Computed values

With PET-OMat-S (machine-learned potential), we obtain for the (100) surface of WPtAu (P4/nmm) (9.7 Å film) a γ_surf of 1.93 J/m^2. Calculations on monoclinic Cu2InAlS2Se2(100) surface (C2) (film 5.5 angstroms in thickness) with MACE-MPA-0 (machine-learned potential) yield a γ_surf of 0.67 J/m^2. Calculations on the (110) surface of NbNi (P4/mmm) (9.6 Å film) with r²SCAN yield a γ_surf of 2.38 J/m^2. Calculations on hexagonal intermetallic Ru5Rh(11-20) surface (P-6m2) (film 5.4 angstroms in thickness) with HSE06 (remark: doubtful: it includes the strain energy of another functional's geometry) yield a γ_surf of 3.56 J/m^2.